First-principles data

Q: What does PBE+D3(BJ) give for trigonal InGaSSe [P3m1] (under biaxial strain of +3% in the (0001) plane)?
A: The V/N is 26.2 Å^3/atom.

Q: What does PBE+D3 give for monoclinic GeSiAs2Cl2 [C2]?
A: The conduction-band effective mass is 0.64 m_0.